Computed values

[GFN1-xTB (tight binding)] SiC in P3m1, +3% biaxial strain in the (11-20) plane: lowest zone-centre optic mode frequency (negative when imaginary) = 145.0 cm-1
[r²SCAN] NiScAs in F-43m, -1.5% biaxial strain in the (001) plane: lowest zone-centre optic mode frequency (negative when imaginary) = 209.4 cm-1, κl,avg (300 K) = 16.14 W/m-K, κL (⊥ c, 300 K) = 16.62 W/m-K, c-axis lattice thermal conductivity at 300 K = 15.18 W/m-K, directionally averaged lattice thermal conductivity at 300 K without isotope scattering = 16.67 W/m-K